Compound  Symmetry  Method  Mean distance from the C site to its 6 nearest neighbours [Å]
CSi3O8  C2/m  DFT-PBE  1.724
monoclinic ordered Ta$_{0.2}$Nb$_{0.8}$C  C2/m  DFT (r2SCAN)  2.240
monoclinic Ta$_{2}$Nb$_{5}$C$_{7}$  C2/m  DFT-PBEsol  2.223
monoclinic ordered Ta$_{0.5}$Nb$_{0.5}$C  C2/m  DFT-PBE  2.241